With EAM (force field), we obtain for Fe3Co5Pt (Imm2) a Debye temperature from elastic wave velocities of 294.3 K. Calculations on BaSrTiSnO6 (F-43m) with PBEsol yield a Debye temperature from elastic wave velocities of 566.4 K. With HSE06, we obtain for orthorhombic Ba6Au3Sb2As (Immm) a Debye temperature from elastic wave velocities of 172.7 K. Calculations on monoclinic potassium sodium gallium telluride KNa2Ga3Te6 (C2/m) with PET-MAD-S 1.6 (machine-learned potential) yield a Debye temperature from elastic wave velocities of 132.0 K. With PBEsol, we obtain for orthorhombic intermetallic BaAuGa2 (Cmcm) a Debye temperature from elastic wave velocities of 189.1 K. Calculations on triclinic Sc2CuS2Te2O14 (P-1) with SevenNet-l3i5 (machine-learned potential) yield a Debye temperature from elastic wave velocities of 324.6 K. With MACE-MPA-0 (machine-learned potential), we obtain for SnSi8C (Cm) a Debye temperature from elastic wave velocities of 426.4 K. Calculations on orthorhombic intermetallic Zr2CrTi2Mn (Cmcm) with PET-OMat-S (machine-learned potential) yield a Debye temperature from elastic wave velocities of 225.9 K. With PBEsol, we obtain for monoclinic intermetallic Y3RhNi (P21/m) a Debye temperature from elastic wave velocities of 214.2 K. With PET-OMat-S (machine-learned potential), we obtain for monoclinic intermetallic RuRhNi3 (Cm) a Debye temperature from elastic wave velocities of 454.0 K. Calculations on AlPtPd2 (C2/m) with r2SCAN yield a Debye temperature from elastic wave velocities of 317.9 K. Calculations on monoclinic Sr2AlGeBi (P21/m) with PET-OMAD-S (machine-learned potential) yield a Debye temperature from elastic wave velocities of 189.5 K.